compound & space group & expt. & method & remark & result \\
\hline
indium(II) sulfide (InS) & P6_3/mmc & InS (orthorhombic, Pnnm): band gap 1.9 eV & HSE06@PBE & - & computed band-gap energy 1.6 eV \\
IrRuMo2O8 & P2/m & - & MS2 & doubtful: it includes the strain energy of another functional's geometry & E_form -1.5 eV atom⁻¹ \\